Computed values

tetragonal InS (No. 140) was studied in PBE, where its min. optical phonon freq. at Γ (imag. as negative) equals -40.23 cm^-1.
In the lab, unstrained NaI (Fm-3m) shows a refractive index of 1.7745 (at 589 nm, 298 K). In the lab, unstrained NaI (rock-salt, Fm-3m) shows an electronic permittivity of 2.91 (square of optical refractive index). NaCl-type NaI (+2.4% biaxial strain in the (001) plane) was studied in PBE, where its min. optical phonon freq. at Γ (imag. as negative) equals 79.10 cm^-1, its ⟨ε∞⟩ equals 3.269, its isotropically averaged refractive index n(λ → ∞) equals 1.808 and its refractive index difference ne − no equals 0.000.